KNi2Te2 [I4/mmm] / LDA / formation energy -0.41 eV/atom
monoclinic Cs3BAs2 [C2/c] / PBE / formation energy -0.38 eV/atom
trigonal Co3F14 [P-3] / r2SCAN / atomic volume 13.7 Å³/atom
AgInSnSe4 [I-4] / r²SCAN+rVV10 / density 5.49 g/cc / decomposition energy ΔEd (compound minus competing phases) 16 meV/atom / energy of cohesion 3.33 eV/atom
monoclinic Ni4Bi3S3 [P2_1/m] / r²SCAN+rVV10 / decomposition energy ΔEd (compound minus competing phases) 25 meV/atom / density of states at the Fermi energy 0.34 per eV per atom
RbLiCrO4 [P31c] / r²SCAN+U / calculated smallest direct gap 3.32 eV
monoclinic ThClF3 [C2/m] / HSE06 / calculated smallest direct gap 6.69 eV / density 5.33 g/cc / decomposition energy ΔEd (compound minus competing phases) 55 meV/atom
tetragonal USr2F8 [I4/mmm] / r²SCAN+U (remark: the magnetic order is undecided) / net spin moment 0.18 μ_B/atom
trigonal MnGdNaF6 [P3] / PBE / net spin moment 0.00 μ_B/atom
tetragonal FeLi2O4 [I-4] / PBE / calculated smallest direct gap 1.09 eV
ScThS3 [Cmcm] / r²SCAN+rVV10 / density 5.83 g/cc / decomposition energy ΔEd (compound minus competing phases) 20 meV/atom / energy of cohesion 6.24 eV/atom / density of states at the Fermi energy 0.28 per eV per atom
tetragonal Pt2Co2V [I4/mmm] / r2SCAN / atomic volume 13.1 Å³/atom